[r2SCAN-L] tetragonal Zr₄NiGa in P4/mcc, No. 124: DOS near EF (about ±0.4 eV) = 1.248 states/eV per atom
[r2SCAN+D3(BJ)] rhombohedral Bi₁₀Te₃ in R3̄m, No. 166, neutral bismuth vacancy (V_Bi) (site 2 of 5), supercell size: 52 atoms: DOS near EF (about ±0.4 eV) = 0.245 states/eV per atom
[r2SCAN-L] tetragonal ScPd₅Te in P4/mmm, No. 123, iodine substitutional on tellurium (I_Te), on 1 of 4 sublattice sites: DOS near EF (about ±0.4 eV) = 0.413 states/eV per atom
[DFT (r2SCAN)] tetragonal PtPd₃Au₂ in P4/mmm, No. 123, neutral gold vacancy (V_Au), supercell size: 24 atoms: DOS near EF (about ±0.4 eV) = 1.134 states/eV per atom